Simulation summary

| Crystal | Space group | System | Functional | E_surf [J/m2] |
|---|---|---|---|---|
| LaIr₂Ga₂(103) surface | I4/mmm, #139 | terminated by Ir over Ga | r2SCAN meta-GGA | 1.45 |
| La₂AgP₂O(010) surface | C2/m, #12 | terminated by La₂AgP₂O over La₂AgP₂O | r2SCAN meta-GGA | 1.04 |
| TaMnRuRh(100) surface | F4̄3m, #216 | terminated by half a layer of RuRh over TaMn | r2SCAN meta-GGA | 2.85 |
| Sc₅SiTe₅(001) surface | C2/m, #12 | terminated by half a layer of Te over Te and Sc | r2SCAN+rVV10 | 0.68 |
| Al(OH)2I·2H2O | C2/c | (110) surface, ending in H over I | r2SCAN+rVV10 | 0.21 |
| Sc₂Te(001) surface | Pnma, #62 | terminated by half a layer of Sc over Te, Sc, Te, Sc, Sc, Sc, ScTe, ScTe, Sc, Sc, Sc, Te, Sc, Te, 2 Sc and Te | r2SCAN meta-GGA | 0.98 |
| Y₂HfO₅(001) surface | Cmcm, #63 | terminated by Y over O | r2SCAN meta-GGA | 1.44 |
| ordered ScTe₀.₇₅Se₀.₂₅(110) surface | Cmmm, #65 | terminated by half a layer of Te over Sc | r2SCAN meta-GGA | 0.79 |